Calculated properties

When BaH2S4 [P21, monoclinic] is calculated with rev-vdW-DF2, the ΔEf is -0.73 eV per atom. We ran r2SCAN+rVV10 on AgTa3S6 [P321] and found that its average volume per atom is 20.4 Å^3/atom. We ran r²SCAN on ordered Sr0.5Ca0.5O2H [C2/m, monoclinic] and found that its ΔEf is -2.01 eV per atom. When the (0001) 1T-RhTe2 surface [P-3m1, trigonal] is calculated with r2SCAN+rVV10, the WF is 5.22 eV. When Li8Zn4GaGe2VS16 [I-4, tetragonal] is calculated with G0W0 from r2SCAN, the calculated Eg (G0W0) is 2.80 eV. When Na5WSbSe2S6 [I-4] is calculated with r²SCAN, the magnetic moment is 0.00 μB/atom. When the (11-2) PtIn surface [C2/m, monoclinic] is calculated with r²SCAN, the WF is 4.34 eV. When CsBa7Ir12O38 [R3] is calculated with r²SCAN, the ΔEf is -1.50 eV per atom.